* HfFeNiAl (space group F-43m, cubic): DFT (r2SCAN) Hf-5d N(E_F) per eV per Hf atom 0.36, Fe-3d N(E_F) per eV per Fe atom 0.58, Ni-3d N(E_F) per eV per Ni atom 0.39, Al-3p N(E_F) per eV per Al atom 0.21
* C24H30Cd2N2O10 (space group P-1, triclinic): r2SCAN+rVV10 m_h at 15° to [100] 7.2 m₀, hole effective mass at 18° from the b axis 15 m₀, m_h* (13° from c*) 38 m₀